Crystal	Symmetry	Functional	⟨V$_{Bader}$⟩(Mg) [Å^3]	⟨V$_{Bader}$⟩(In) [Å^3]	⟨V$_{Bader}$⟩(Ga) [Å^3]
Mg$_5$In$_4$Ga	P4/mmm	r²SCAN	7.9	36.5	33.2